Simulation summary

## cubic MgTiCu4 (F-43m)
PET-OMAD-S (machine-learned potential) results
formation energy per atom: -0.09 eV/atom

## orthorhombic AlCoNiCu (Pmmm)
SevenNet-0 (machine-learned potential) results
remark: doubtful: it relaxed to a cell whose proportions differ from the given one's by over 8%
formation energy per atom: -0.26 eV/atom